Dy5S7 (C2/m) by r²SCAN → G 43 GPa, elastic modulus (E) 109 GPa
LiVN2 (R-3m) by r²SCAN → magnetic moment 0.00 μ_B/atom